Ta4Nb4CN3 [P3m1], neutral carbon self-interstitial, 48-atom simulation cell, with respect to the elemental phases / DFT-HSE06 (remark: doubtful: it includes the strain energy of another functional's geometry) / E_form: -0.69 eV
YB2C(100) [Pbam], 6.7-Å-thick slab / HSE12s (remark: doubtful: it includes the strain energy of another functional's geometry) / surface energy γ: 2.55 J/m2
Rb2TlInI4 [P2/m], Br substituting for I (next to 2 In, 3 Rb and 1 Tl), 1 in 16 / DFT-HSE06 / substitution energy: -0.35 eV
Pt3In2 [P63/mmc], Ni substituting for Pt, 1 in 24 / DFT-PBEsol / substitution energy: 0.56 eV
TiNb(110) [I4/mmm], 4.9-Å-thick slab / vdW-DF2 / mean density of states in a window of roughly ±0.2 eV centred on E_F: 1.366 states/eV per atom
Pd2CuSn [P4/mmm] / vdW-DF-cx / mean density of states in a window of roughly ±0.4 eV centred on E_F: 0.480 states/eV per atom
Nb7Mo [I4/mmm] / r2SCAN+SOC / mean density of states in a window of roughly ±0.4 eV centred on E_F: 1.245 states/eV per atom
FeCo7 [P-6m2] / DFT-r2SCAN / mean density of states in a window of roughly ±0.4 eV centred on E_F: 0.798 states/eV per atom / spin polarization around the Fermi energy: -68.28 % / maximum site-projected spin moment: 2.811 μ_B